* W substituting for Si at the (103)[010] symmetric tilt grain boundary in C11b WSi2, one antisite atom per 1.00 nm²: RPBE (remark: not checked against measurements) ΔE_seg for the lowest-energy segregation site, bulk WSi2 substitutional reference (negative = attractive) -1.70 eV
* aluminum substituted on an W site at the coincidence interface of tetragonal WSi2(110) with Si-terminated 3C-polytype SiC(111), area per solute 0.71 nm², supercell with 4:9 surface cells, rotation angle 0.2°, in-plane strains in SiC of -1.7% and -2.5%: RPBE (remark: not checked against measurements; an idealized interface, with no sites tried inside the SiC) ΔE_seg for the lowest-energy segregation site, bulk WSi2 substitutional reference (negative = attractive) -1.73 eV